When a pair made of a N-on-O substitution and a La-on-Zr substitution in ordered Hf0.5Zr0.5O2 in Pc, no. 7 (atomically ordered alloy, global-minimum geometry for each charge state q) is calculated with DFT-r2SCAN (remark: not checked against measurements), the V_rel (q = 0) is 12.7 Å3, the slope of the defect formation energy versus biaxial strain in the (001) plane (tensile positive) for charge state 0 is -187 meV/% and the ∂E_form/∂ε for [100] uniaxial loading with free lateral relaxation, tensile strain positive, charge 0 is -84 meV/%. When the Ge-Ge bond oxidation of Ge(OH)3-GeH3 (germanium cluster model) by H2O2 with NH3 in aqueous solution (3 additional explicit water molecules, 1 M preassociated etchant, stepwise oxidation) is calculated with ωB97M-V/C-PCM//B3LYP-D4 (remark: this method missed its lab check; probably too high, as this functional overestimates saddles with a long O-O bond; ωB97M-V's barriers for Ge and SiGe are far above those from measured etch rates), the Gibbs energy of activation at 25 °C taken as the largest increase from the reactants or any preceding minimum is 100.9 kJ mol⁻¹ and the log10 k (Eyring, per bond, k in s⁻¹, 25 °C, 1 M preassociated etchant) is -4.9. We ran ωB97M-V/C-PCM//B3LYP-D4 on the aqueous oxidation of the Ge-Ge bond of GeH(GeH3)2-GeH3 (a cluster model of germanium) by H2SO5 (3 further explicit waters, etchant at 1 mol/L, its parts already together, one-step oxidation) (remark: this method missed its lab check; the change with temperature is unreliable; B3LYP-D4 and ωB97M-V disagree, so the saddle may be misplaced; probably too high, as this functional overestimates saddles with a long O-O bond; ωB97M-V's barriers for Ge and SiGe are far above those from measured etch rates) and found that its log10 k (Eyring, per bond, k in s⁻¹, 80 °C, 1 M preassociated etchant) is -12.6 and its log10 k (Eyring, per bond, k in s⁻¹, 130 °C, 1 M preassociated etchant) is -10.5. We ran RPBE//rev-vdW-DF2 on the reaction SiH3Cl* → SiH3* + Cl* on Si-terminated IrSi(011) (axes b < a < c) precovered with 8.9 Cl per nm² (cell cross-section 1.57 nm^2) (remark: not checked against measurements) and found that its ΔE_rxn (species adsorbed separately) is 0.64 eV. We ran HSE06 on r2SCAN+rVV10 geometries on ZnO in the NaCl (B1) structure with 8.33% yttrium on the metal sites and compensating metal vacancies on 4.17% of them (zero pressure, one Zn42Y4O48 SQS) (remark: not checked against measurements) and found that its VBM relative to wurtzite, aligned at the anions is -0.04 eV and its lowest unoccupied level relative to that of the wurtzite phase, aligned at the anions is 0.36 eV. When a shorted parallel-plate capacitor made of (0001)-oriented WZ Al0.67Sc0.33N and (111)-oriented, titanium-terminated TiN electrodes (8 cation planes thick, ordered alloy with zigzag chains of the rarer cation, rock-salt TiN strained to fit the film, abrupt single-domain model, with Hf in place of all the outermost cations at its top interface, polarized toward the top interface) is calculated with r2SCAN+rVV10 (remark: not checked against measurements; the electrode is strained by up to 5.6%), the electric field in the film perpendicular to the interfaces (positive in the polarisation direction) is 2.2 MV/cm. We ran transition-state theory on HSE06-D3(BJ)//r2SCAN+rVV10 with a ωB97M-V cluster correction on the reaction O-H* + Si3H8 → O-SiH2(SiH3)* + SiH4 (first ligand exchange) on non-crystalline SiO2 bearing 4.1 surface OH groups per nm² (slab area 1.45 nm² per cell) (remark: r2SCAN+rVV10 missed its lab check on barriers; one patch of a glass that a learned potential made) and found that its lg(r/s⁻¹) per vacant site for reaction from the gas phase at 100 °C and 1 Torr is -15.9, its lg(r/s⁻¹) per vacant site for reaction from the gas phase at 200 °C and 1 Torr is -12.6, its lg(r/s⁻¹) per vacant site for reaction from the gas phase at 300 °C and 1 Torr is -10.4, its lg(r/s⁻¹) per vacant site for reaction from the gas phase at 400 °C and 1 Torr is -8.8, its common logarithm of the rate coefficient in s⁻¹ for reaction from the adsorbed state at T = 100 °C is -13.8 and its common logarithm of the rate coefficient in s⁻¹ for reaction from the adsorbed state at T = 200 °C is -8.4. When the recoil ejection of F from the surface of initially clean a-HfO2 carrying 0.8 HF per square nanometre (outward normal impulse on the fluorine atom, bound to 1 surface hafnium atom and recessed 0.21 Å from the highest atom, 1.19 nm² simulation cell at 0 K) is calculated with DFT-r2SCAN (remark: not checked against measurements; a learned potential made the glass), the single-point removal energy of neutral F with no geometry optimization is 7.22 eV. When a Ga atom (bonded to 4 O; 3.27 Å from the defect) at an O vacancy holding one H (charge +1; as H on metal; the missing O was bonded to 3 Ga; nearest metals Ga at 1.8 Å, Ga at 2.1 Å, Ga at 2.4 Å, Ga at 3.2 Å and Ga at 3.5 Å) in amorphous Ga2O3 is calculated with LAK on r2SCAN geometries (remark: such values missed their lab check; a learned potential made the glass; the sign means little, as η is near 1), the C_Q(⁷¹Ga) is -18.1 MHz. When NiCl2* dissociation to NiCl* + Cl* on the (100) face of Ni-terminated δ-Ni2Si, axes chosen so that b < a < c, carrying 5.7 I per nm² (cell cross-section 1.05 nm^2) is calculated with harmonic transition-state theory on RPBE//rev-vdW-DF2 (remark: it may split as it lands; the barrier may be too low, as DFT didn't follow the whole path), the base-10 logarithm of the forward reaction rate constant in s⁻¹ at 200 °C is 3.6, the base-10 logarithm of the forward reaction rate constant in s⁻¹ at 300 °C is 5.1 and the base-10 logarithm of the forward reaction rate constant in s⁻¹ at 400 °C is 6.2. We ran binary-encounter-Bethe (BEB) theory on Hartree-Fock orbitals with an ωB97M-V threshold on gaseous SbCl3(py) (name: trichloro(pyridine)antimony) (remark: this method missed its lab check) and found that its maximum total ionisation cross section by electron impact is 24.9 Å². We ran DFT (LDA) on tetragonal (P42/nmc) HfO2 doped with La on 6.25% of the cation sites, with compensating vacancies on 1.56% and uncompensated vacancies on 3.12% of the O sites (zero pressure, one Hf30La2O61 SQS) (remark: the same calculation in r2SCAN+rVV10 missed its lab check; the tetragonal cell is distorted, and is tetragonal only on average) and found that its energy difference from the polar Pca2_1 phase, E − E(Pca2_1) is 17.4 meV per formula unit.